First-principles data

Crystal, Symmetry, Case, Theory, Remark, Result, observed
Co₆TaW, I4mm, -, r2SCAN, -, volumetric mass density 12.94 g cm⁻³; mean nearest-neighbour distance 2.496 Å; unit cell dimension a 3.585 Å; c-axis lattice parameter 14.35 Å; average distance from the W site to its 12 nearest neighbors 2.515 Å, -
Co₃Sc₂Zr, P4/mmm, -, PBEsol, -, volumetric mass density 6.622 g cm⁻³; mean nearest-neighbour distance 2.665 Å; unit cell dimension a 3.111 Å; c-axis lattice parameter 9.272 Å; average distance from the Sc site to its 8 nearest neighbors 2.704 Å, -
Nb2PtCo3, R-3m, -, r2SCAN, -, volumetric mass density 11.48 g cm⁻³; mean nearest-neighbour distance 2.533 Å; unit cell dimension a 4.773 Å; c-axis lattice parameter 12.26 Å; average distance from the Pt site to its 6 nearest neighbors 2.465 Å, -
scheelite CaO₄W, -, -, r2SCAN, -, volumetric mass density 6.088 g cm⁻³; mean nearest-neighbour distance 1.906 Å; unit cell dimension a 5.258 Å; c-axis lattice parameter 11.36 Å; average distance from the W site to its 4 nearest neighbors 1.799 Å, "density 6.11 g/cm³ (scheelite, given as specific gravity), a = 5.26, c = 11.35 Å (scheelite)"
C₄CuInN₄, P-43m, -, HSE06, -, volumetric mass density 2.072 g cm⁻³; mean nearest-neighbour distance 1.336 Å; unit cell dimension a 6.094 Å; average distance from the In site to its 4 nearest neighbors 2.150 Å, -
Al₄As₆B₃Bi, Imm2, -, r2SCAN, -, volumetric mass density 4.798 g cm⁻³; mean nearest-neighbour distance 2.292 Å; unit cell dimension a 3.734 Å; b lattice parameter 3.805 Å; c-axis lattice parameter 38.92 Å; average distance from the Bi site to its 2 nearest neighbors 2.366 Å, -
PTa₂, Pnma, -, PBEsol, -, volumetric mass density 14.02 g cm⁻³; mean nearest-neighbour distance 2.512 Å; unit cell dimension a 6.667 Å; b lattice parameter 3.384 Å; c-axis lattice parameter 8.247 Å; average distance from the Ta site to the atoms in its nearest-neighbour shell 2.900 Å, -
CsBaTeF, P4/nmm, -, HSE06, -, volumetric mass density 5.010 g cm⁻³; mean nearest-neighbour distance 3.170 Å; unit cell dimension a 5.036 Å; c-axis lattice parameter 10.89 Å; average distance from the Cs site to its 8 nearest neighbors 3.614 Å, -
HfSe₆Ti₂, C2/m, -, r2SCAN+D3(BJ), -, volumetric mass density 5.850 g cm⁻³; mean nearest-neighbour distance 2.562 Å; unit cell dimension a 16.23 Å; b lattice parameter 3.618 Å; c-axis lattice parameter 7.545 Å; lattice parameter β (conventional cell) 106.5 °, -
Co₄Ge₂Nb₃Si₂, Immm, -, r2SCAN, -, volumetric mass density 8.132 g cm⁻³; mean nearest-neighbour distance 2.398 Å; unit cell dimension a 3.721 Å; b lattice parameter 6.369 Å; c-axis lattice parameter 12.34 Å; average distance from the Nb site to the atoms in its nearest-neighbour shell 2.714 Å, -
Mo₁₅Ru, Pm-3m, -, r2SCAN, -, volumetric mass density 10.27 g cm⁻³; mean nearest-neighbour distance 2.714 Å; unit cell dimension a 6.291 Å; average distance from the Mo site to the atoms in its nearest-neighbour shell 2.844 Å, -
Cd₂Mg₂Se₅Sn, I4mm, -, r2SCAN, -, volumetric mass density 5.679 g cm⁻³; mean nearest-neighbour distance 2.779 Å; unit cell dimension a 4.020 Å; c-axis lattice parameter 28.48 Å; average distance from the Cd site to its 6 nearest neighbors 2.851 Å, -
Cd3ZnSe4, C2/m, -, r2SCAN, -, volumetric mass density 6.718 g cm⁻³; mean nearest-neighbour distance 2.668 Å; unit cell dimension a 13.17 Å; b lattice parameter 3.984 Å; c-axis lattice parameter 6.891 Å; lattice parameter β (conventional cell) 100.7 °, -
CCrHfZr, P-6m2, -, PBEsol, -, volumetric mass density 9.224 g cm⁻³; mean nearest-neighbour distance 2.314 Å; unit cell dimension a 3.068 Å; c-axis lattice parameter 14.73 Å; average distance from the Hf site to its 12 nearest neighbors 3.073 Å, -
As₂BrClSr₄, P1, -, HSE06, -, volumetric mass density 3.929 g cm⁻³; mean nearest-neighbour distance 3.119 Å; unit cell dimension a 8.993 Å; b lattice parameter 8.992 Å; c-axis lattice parameter 11.93 Å, -
AuInNi₂Sn₄, P-3m1, -, r2SCAN, -, volumetric mass density 9.075 g cm⁻³; mean nearest-neighbour distance 2.642 Å; unit cell dimension a 4.239 Å; c-axis lattice parameter 10.63 Å; average distance from the Ni site to its 8 nearest neighbors 2.653 Å, -
Co₃W, P4/mmm, -, PBEsol, -, volumetric mass density 12.78 g cm⁻³; mean nearest-neighbour distance 2.494 Å; unit cell dimension a 2.615 Å; c-axis lattice parameter 13.71 Å; average distance from the W site to its 8 nearest neighbors 2.611 Å, -
Cd₄SSe₂Te, I-4m2, -, r2SCAN, -, volumetric mass density 6.698 g cm⁻³; mean nearest-neighbour distance 2.787 Å; unit cell dimension a 5.757 Å; c-axis lattice parameter 11.48 Å; average distance from the Cd site to its 6 nearest neighbors 2.877 Å, -
HfZr7B4N4, Cm, -, r2SCAN, -, volumetric mass density 7.426 g cm⁻³; mean nearest-neighbour distance 2.116 Å; unit cell dimension a 6.737 Å; b lattice parameter 6.409 Å; c-axis lattice parameter 9.643 Å; lattice parameter β (conventional cell) 100.1 °, -
BiCsTe₂, R3m, -, PBEsol, -, volumetric mass density 6.247 g cm⁻³; mean nearest-neighbour distance 3.296 Å; unit cell dimension a 4.553 Å; c-axis lattice parameter 26.52 Å; average distance from the Te site to its 3 nearest neighbors 3.146 Å, -
C₂H₈ClNOPb, P-1, -, r2SCAN+D3(BJ), -, volumetric mass density 2.859 g cm⁻³; mean nearest-neighbour distance 1.276 Å; unit cell dimension a 5.107 Å; c-axis lattice parameter 12.16 Å; average distance from the Pb site to its 2 nearest neighbors 2.037 Å, -
Sc4NiPt2Pd, R-3m, -, r2SCAN, -, volumetric mass density 8.814 g cm⁻³; mean nearest-neighbour distance 2.779 Å; unit cell dimension a 4.609 Å; c-axis lattice parameter 22.58 Å; average distance from the Ni site to its 8 nearest neighbors 2.798 Å, -
CoPt, Amm2, -, r2SCAN, -, volumetric mass density 15.79 g cm⁻³; mean nearest-neighbour distance 2.612 Å; unit cell dimension a 4.292 Å; b lattice parameter 8.016 Å; c-axis lattice parameter 4.660 Å; average distance from the Co site to its 12 nearest neighbors 2.655 Å, "CoPt (phase not stated): density 15.74 g/cm³ (annealed, partially ordered)"
Al₇Ni₃Pt₂Rh₂, P4/mmm, -, r2SCAN, -, volumetric mass density 8.810 g cm⁻³; mean nearest-neighbour distance 2.544 Å; unit cell dimension a 2.914 Å; c-axis lattice parameter 21.34 Å; average distance from the Rh site to its 14 nearest neighbors 2.758 Å, -
AuGa₂InLa, Imm2, -, r2SCAN, -, volumetric mass density 8.844 g cm⁻³; mean nearest-neighbour distance 2.724 Å; unit cell dimension a 4.379 Å; b lattice parameter 4.498 Å; c-axis lattice parameter 11.25 Å; average distance from the Au site to its 5 nearest neighbors 2.637 Å, -
Se₂SnTe₂V, P2/m, -, rVV10, not the ground state, volumetric mass density 5.941 g cm⁻³; mean nearest-neighbour distance 2.667 Å; unit cell dimension a 6.240 Å; b lattice parameter 3.549 Å; c-axis lattice parameter 7.373 Å; lattice parameter β (conventional cell) 93.99 °, -
Ca₂MgSe₇Si₂, P-42₁m, -, r2SCAN, -, volumetric mass density 3.606 g cm⁻³; mean nearest-neighbour distance 2.390 Å; unit cell dimension a 10.11 Å; c-axis lattice parameter 6.429 Å; average distance from the Se site to the atoms in its nearest-neighbour shell 2.274 Å, -
La₈S₃Sb₂SeY₂, C2/m, -, r2SCAN, -, volumetric mass density 5.809 g cm⁻³; mean nearest-neighbour distance 3.025 Å; unit cell dimension a 13.45 Å; b lattice parameter 8.424 Å; c-axis lattice parameter 9.494 Å; lattice parameter β (conventional cell) 114.8 °, -
MnZn2Al6, P-62c, -, r2SCAN, -, volumetric mass density 4.269 g cm⁻³; mean nearest-neighbour distance 2.654 Å; unit cell dimension a 7.431 Å; c-axis lattice parameter 5.655 Å; average distance from the Zn site to its 9 nearest neighbors 2.688 Å, -
AsCaHg, C2/m, -, HSE06, -, volumetric mass density 6.758 g cm⁻³; mean nearest-neighbour distance 2.811 Å; unit cell dimension a 10.31 Å; b lattice parameter 4.355 Å; c-axis lattice parameter 7.027 Å; lattice parameter β (conventional cell) 100.4 °, -
Na2ScInCl6, R3, R3 order with 25% unlike pairs, PBEsol, -, volumetric mass density 2.714 g cm⁻³; mean nearest-neighbour distance 2.597 Å, -
SbGaCl6, C2, -, HSE06+D3, -, volumetric mass density 3.052 g cm⁻³; mean nearest-neighbour distance 2.410 Å; unit cell dimension a 6.468 Å; b lattice parameter 11.25 Å; c-axis lattice parameter 6.412 Å; lattice parameter β (conventional cell) 109.5 °, -